Calculated properties

Task: estimate the r²SCAN+rVV10 result for ThCu2P2 in P-3m1.
Answer: enthalpy of formation -0.87 eV per atom

Task: estimate the r²SCAN+rVV10 result for germanium monoarsenide in P63/mmc.
Answer: enthalpy of formation -0.03 eV per atom

Task: estimate the PBEsol result for PdAu3Tl2Sb2 in Pm.
Answer: enthalpy of formation -0.06 eV per atom

Task: estimate the r²SCAN+rVV10 result for LiSrGe2 in Pnma.
Answer: enthalpy of formation -0.62 eV per atom

Task: estimate the r²SCAN+rVV10 result for LiTe2 in I4/mmm.
Answer: enthalpy of formation -0.47 eV per atom

Task: estimate the r²SCAN+D4 result for H5IO3 in P21.
Answer: enthalpy of formation -0.88 eV per atom

Task: estimate the rev-vdW-DF2 result for Zr2ONCl2 in R3m.
Answer: enthalpy of formation -2.33 eV per atom

Q: What does PBE give for LuFeB2 in Pnma?
A: The enthalpy of formation is -0.55 eV per atom.

Task: estimate the vdW-DF3-opt2 result for Li3H2 in R-3m.
Answer: enthalpy of formation -0.36 eV per atom

Q: What does r²SCAN+rVV10 give for calcium bromide chloride in Pca21?
A: The enthalpy of formation is -2.55 eV per atom.

Task: estimate the r²SCAN result for terbium manganite in Cmcm.
Answer: enthalpy of formation -2.94 eV per atom

Task: estimate the r²SCAN result for SrAgCd in Imm2.
Answer: enthalpy of formation -0.32 eV per atom